DD-PBE0 on HSE06 geometries predicts that silver at the aluminum position in wurtzite AlN (P63mc) (charge 0, spin 1, about C1 symmetry, nucleus: Al with 4 N at 1.88 to 1.90 Å, 4.6 Å from the atom with the most spin) (remark: the isotropic part lacks core polarization) has an a_iso(²⁷Al) of -8.19 MHz and a ²⁷Al anisotropic hyperfine constant b (A∥ = a + 2b) of 0.35 MHz.
DD-r²SCAN predicts that F on O's site next to Li on Zn's site in InGaZnO4 (P2/m) (with its cations ordered, on the O site with 3 In + 1 Zn neighbours at a mean 2.12 Å, net spin 2 μB at charge +2 and 1 μB at charge +1) (remark: such values missed their lab check) has a vertical emission energy for radiative electron capture at charge state +2 of 2.19 eV and a vertical photoionization energy for hole emission from charge state +2 of 1.90 eV.
HSE06 ΔSCF on r²SCAN+rVV10 geometries predicts that a C atom (bonded to H, 2 C and Sc; C-C 1.42 to 1.43 Å, C-Sc 2.44 Å) of intact adsorbed Sc(MeCp)3 on α-cristobalite SiO2(101) slab with single (Q3) silanols at a coverage of 4.9 nm⁻² (coverage 0.61 × 10¹⁴ cm⁻²) (remark: its lab check passed, but had no case like this; partly dissociated, with a bond stretched by over 18%) has a binding energy E_b of the carbon 1s level with respect to the vacuum level of the surface without adsorbates (calibrated to one measured line) of 288.35 eV.
r²SCAN gives nitrogen at the oxygen position in tetragonal GeO2 (spin-polarized, total moment 0 μB at charge state +5 and 1 μB at charge state +4, not the lowest-energy structure but a metastable one at charge state +4) (remark: it has rearranged away from the named sites; the same atoms are lower as another defect; an unsure charge correction) a mass-weighted lattice relaxation ΔQ between the +5 and +4 charge states of 2.24 amu^½ Å and a maximum atomic displacement between charge states +5 and +4 of 0.21 Å.